Simulation summary

- P-43m Cu3TaS4(100) on P42/nmc ZrO2(001): r²SCAN+rVV10 work per unit area to separate the interface into two free surfaces 0.30 J/m²
- tetragonal Pb2ZrTiO6(100) [perovskite (110)] deposited on orthorhombic Sr2Ta2O7(010): r²SCAN+rVV10 work per unit area to separate the interface into two free surfaces 0.59 J/m², interface dipole -0.35 eV
- WC-type MoP(0001) deposited on trigonal SiO2(10-10): r²SCAN+rVV10 (remark: this method failed a lab check: work of separation) work per unit area to separate the interface into two free surfaces 2.44 J/m²
- bcc Ta(100) deposited on tetragonal NbP(001): r²SCAN+rVV10 (remark: the work of separation and contact potential missed their lab checks) work per unit area to separate the interface into two free surfaces 4.97 J/m², contact potential difference Φ(Ta) − Φ(NbP) -0.69 eV
- Fe(110) on TiO2(110) (rutile structure): r²SCAN+rVV10 (remark: this method failed a lab check: a work of adhesion's change between two substrates) reversible work per unit area to separate the interface into two free surfaces 1.73 J/m², metal–substrate work of adhesion W_a (not exceeding 2σ_metal) 1.73 J/m², equilibrium wetting angle θ_eq 113 degrees
- eulytite-type Bi4Ge3O12(100) deposited on cubic Rb2TeCl6(100): r²SCAN+rVV10 work per unit area to separate the interface into two free surfaces 0.32 J/m²
- tetragonal AlInAs2(001) [zincblende (100)] deposited on monoclinic CaGa4O7(100): r²SCAN+rVV10 work per unit area to separate the interface into two free surfaces 1.57 J/m², d_min (film–substrate) 1.80 Å, interface dipole -0.67 eV
- tetragonal NbP(001) deposited on orthorhombic Sr2Ta2O7(010): r²SCAN+rVV10 (remark: this method failed a lab check: work of separation) work per unit area to separate the interface into two free surfaces 0.42 J/m²
- hexagonal Hf(0001) deposited on trigonal SiO2(10-10): r²SCAN+rVV10 (remark: this method failed a lab check: work of separation) work per unit area to separate the interface into two free surfaces 3.02 J/m²
- P-62m TaN(10-10) on C2/m NbAs2(10-1): r²SCAN+rVV10 work per unit area to separate the interface into two free surfaces 2.09 J/m², d_min (film–substrate) 2.51 Å, contact potential difference Φ(TaN) − Φ(NbAs2) -0.48 eV
- Pt3Sn(111) deposited on Si3N4(10−10) (α-silicon nitride type): r²SCAN+rVV10 (remark: this method failed its lab check) reversible work per unit area to separate the interface into two free surfaces 2.16 J/m², metal–substrate work of adhesion W_a (not exceeding 2σ_metal) 2.16 J/m²
- Os(0001) on C(0001) (graphite structure): r²SCAN+rVV10 (remark: this method failed its lab check) reversible work per unit area to separate the interface into two free surfaces 0.52 J/m², metal–substrate work of adhesion W_a (not exceeding 2σ_metal) 0.52 J/m²
- TaN(10-10) [P-62m] deposited on trigonal SnSe2(0001): r²SCAN+rVV10 (remark: this method failed a lab check: work of separation) work per unit area to separate the interface into two free surfaces 2.24 J/m²
- Ia-3d Y3Al5O12(110) on P42/mnm GeO2(100): r²SCAN+rVV10 work per unit area to separate the interface into two free surfaces 0.61 J/m², interface dipole -0.01 eV
- orthorhombic TiSi(210) deposited on monoclinic Ni3Sn4(100): r²SCAN+rVV10 work per unit area to separate the interface into two free surfaces 2.61 J/m², contact potential difference Φ(TiSi) − Φ(Ni3Sn4) 0.11 eV
- tetragonal NbAs(001) deposited on tetragonal AgTcO4(001): r²SCAN+rVV10 (remark: this method failed a lab check: work of separation) work per unit area to separate the interface into two free surfaces 2.00 J/m²